Calculated properties

Within SevenNet-l3i5 (machine-learned potential), CaZn2Sb2 in P-3m1 (+2% biaxial strain in the (0001) plane) is found to have an energy relative to the unstrained cell of 4.530 meV/atom and a mean in-plane stress, positive in tension of 1.353 GPa.
CuAu-ordered Ga0.5Al0.5As (ε_[001] = -1.2%, uniaxial) was studied in PBE+D3(BJ), where its energy relative to the unstrained cell equals 0.763 meV/atom and its uniaxial stress, positive in tension equals -0.874 GPa.
zinc-blende ZnSe in F-43m, cubic (uniaxially strained by -2.4% along [001], zero transverse strain) was studied in rev-vdW-DF2, where its energy relative to the unstrained cell equals 3.412 meV/atom and its uniaxial stress, positive in tension equals -1.969 GPa.
Within MACE-MPA-0 (machine-learned potential), B1 TaC (ε_[001] = +3.6%, uniaxial) is found to have an energy relative to the unstrained cell of 26.20 meV/atom and a uniaxial stress, positive in tension of 19.99 GPa.
MgCdS2 in P-4m2 (+3% biaxial strain in the (001) plane) was studied in PBEsol+D3, where its energy relative to the unstrained cell equals 5.207 meV/atom and its mean in-plane stress, positive in tension equals 1.162 GPa.
ZnO in F-43m (-1% biaxial strain in the (001) plane) was studied in Tersoff (force field), where its energy relative to the unstrained cell equals 1.393 meV/atom and its mean in-plane stress, positive in tension equals -1.986 GPa.
Within PBEsol, MgZnO2 in P-6m2 (+2% biaxial strain in the (0001) plane) is found to have an energy relative to the unstrained cell of 5.938 meV/atom and a mean in-plane stress, positive in tension of 4.234 GPa.
Within MACE-MPA-0 (machine-learned potential), ordered In0.5Ga0.5N in R3m, rhombohedral (ε_[0001] = -1.5%, uniaxial) is found to have an energy relative to the unstrained cell of 2.124 meV/atom and a uniaxial stress, positive in tension of -3.220 GPa.
Within LAK, cubic perovskite KTaO3 (ε_biax = -2% in the (001) plane) is found to have an energy relative to the unstrained cell of 18.51 meV/atom and a mean in-plane stress, positive in tension of -11.28 GPa.
Within PET-OMat-S (machine-learned potential), the titanium nickel silicide TiNiSi in F-43m, cubic (ε_[001] = -1.2%, uniaxial) is found to have an energy relative to the unstrained cell of 1.436 meV/atom and a uniaxial stress, positive in tension of -2.673 GPa.
the rubidium nitride RbN3 in P4/mmm, tetragonal (ε_biax = +3% in the (100) plane) was studied in r²SCAN+D3(BJ), where its energy relative to the unstrained cell equals 5.591 meV/atom and its mean in-plane stress, positive in tension equals 1.733 GPa.
Within PET-OMAD-S+D3(BJ) (machine-learned potential), rhombohedral BaTiO3 (ε_biax = +1.5% in the (0001) plane) is found to have an energy relative to the unstrained cell of 5.724 meV/atom and a mean in-plane stress, positive in tension of 4.749 GPa.
rock-salt CaS in Fm-3m (+1.6% biaxial strain in the (111) plane) was studied in PBE+D3, where its energy relative to the unstrained cell equals 3.860 meV/atom and its mean in-plane stress, positive in tension equals 1.723 GPa.
B2NP in P-4m2, tetragonal (ε_[001] = +1%, uniaxial) was studied in LDA, where its energy relative to the unstrained cell equals 1.268 meV/atom and its uniaxial stress, positive in tension equals 4.712 GPa.
Within GFN1-xTB (tight binding), 2H-SiC in P63mc (+3% biaxial strain in the (0001) plane, other dimensions held) is found to have an energy relative to the unstrained cell of 30.81 meV/atom and a mean in-plane stress, positive in tension of 13.65 GPa.
Within PET-OMat-S (machine-learned potential), tetragonal PtS (ε_biax = -4.5% in the (001) plane) is found to have an energy relative to the unstrained cell of 33.52 meV/atom and a mean in-plane stress, positive in tension of -6.439 GPa.
Within PET-MAD-S 1.6 (machine-learned potential), fcc Ir in Fm-3m, cubic (uniaxially strained by +3.6% along [001], zero transverse strain) is found to have an energy relative to the unstrained cell of 26.18 meV/atom and a uniaxial stress, positive in tension of 16.30 GPa.
quartz (SiO2) in P3_121, trigonal (ε_biax = -0.5% in the (0001) plane) was studied in PET-OMat-S+D3(BJ) (machine-learned potential), where its energy relative to the unstrained cell equals 0.179 meV/atom and its mean in-plane stress, positive in tension equals -0.461 GPa.
B3 BeTe (ε_biax = -1.6% in the (001) plane) was studied in PBEsol+D3, where its energy relative to the unstrained cell equals 3.884 meV/atom and its mean in-plane stress, positive in tension equals -1.784 GPa.
Within PBEsol, zinc-blende CdS in F-43m (+4.5% biaxial strain in the (001) plane) is found to have an energy relative to the unstrained cell of 13.20 meV/atom and a mean in-plane stress, positive in tension of 1.896 GPa.
Within GFN1-xTB (tight binding), GeSi3 in P-4m2 (+4.5% shear strain between [110] and [001]) is found to have an energy relative to the unstrained cell of 7.501 meV/atom and a shear stress of 2.357 GPa.
Within r²SCAN+rVV10, Nowotny–Juza LiZnP (ε_[111] = -2.25%, uniaxial) is found to have an energy relative to the unstrained cell of 3.646 meV/atom and a uniaxial stress, positive in tension of -3.400 GPa.
LiBSiO4 in I-4, tetragonal ((001) biaxial strain, ε∥ = +1.6%, ε⊥ = 0) was studied in PET-OMAD-S (machine-learned potential), where its energy relative to the unstrained cell equals 2.999 meV/atom and its mean in-plane stress, positive in tension equals 3.042 GPa.
the magnesium oxide MgO in Fm-3m, cubic (ε_biax = -1.2% in the (111) plane) was studied in SevenNet-0+D3(BJ) (machine-learned potential), where its energy relative to the unstrained cell equals 2.877 meV/atom and its mean in-plane stress, positive in tension equals -4.289 GPa.
Within PBEsol, w-BN (ε_biax = -2% in the (10-10) plane) is found to have an energy relative to the unstrained cell of 16.38 meV/atom and a mean in-plane stress, positive in tension of -22.63 GPa.
Within PET-OMat-S (machine-learned potential), cubic BAs (ε_biax = -2.4% in the (001) plane) is found to have an energy relative to the unstrained cell of 15.86 meV/atom and a mean in-plane stress, positive in tension of -7.780 GPa.
Within LDA, zinc-blende CdTe (ε_biax = +2% in the (001) plane) is found to have an energy relative to the unstrained cell of 3.510 meV/atom and a mean in-plane stress, positive in tension of 0.852 GPa.
Within CHGNet 0.3.0 (machine-learned potential), β-La (ε_biax = -2% in the (001) plane) is found to have an energy relative to the unstrained cell of -0.350 meV/atom and a mean in-plane stress, positive in tension of 0.023 GPa.
antifluorite Rb2Se ((001) biaxial strain, ε∥ = +2.4%, ε⊥ = 0) was studied in r²SCAN, where its energy relative to the unstrained cell equals 5.192 meV/atom and its mean in-plane stress, positive in tension equals 0.781 GPa.
rock-salt LiF ((111) biaxial strain, ε∥ = +2%, ε⊥ = 0) was studied in PET-MAD-S 1.6 (machine-learned potential), where its energy relative to the unstrained cell equals 3.495 meV/atom and its mean in-plane stress, positive in tension equals 3.332 GPa.
ordered Sc0.5In0.5N in P4/mmm, tetragonal (sheared by +2.4% between the [001] and [110] axes) was studied in PBE, where its energy relative to the unstrained cell equals 2.841 meV/atom and its shear stress equals 3.056 GPa.
Within PBEsol, rhombohedral Al4C3 (ε_[0001] = +0.75%, uniaxial) is found to have an energy relative to the unstrained cell of 0.683 meV/atom and a uniaxial stress, positive in tension of 2.654 GPa.